Calculated properties

- MgGeAs2 (I-42d): r2SCAN meta-GGA E_f -0.36 eV/atom
- rhombohedral NiGeO3 (R-3, rhombohedral): r2SCAN meta-GGA (remark: without LO-TO splitting) top zone-centre optical mode 696 1/cm
- half-Heusler TiNiSb: r2SCAN meta-GGA compression modulus 132 GPa
- tetragonal Zr3TiO8 (I-42m, tetragonal): an optimally tuned hybrid (PBE-based, with a spin-orbit correction) calculated E_g,dir − E_g,fund (OT hybrid functional) 0.09 eV